HISS+SOC predicts that I2SSb2Se in Pm has a computed energy gap of 1.35 eV.
HSE06 predicts that In5Te2Se2S in R3m has a computed energy gap of 0.00 eV.
r²SCAN predicts that AsCNbTi in P-3m1 has a computed energy gap of 0.00 eV.
r²SCAN gives TaWMo2 in Imm2 a computed energy gap of 0.00 eV.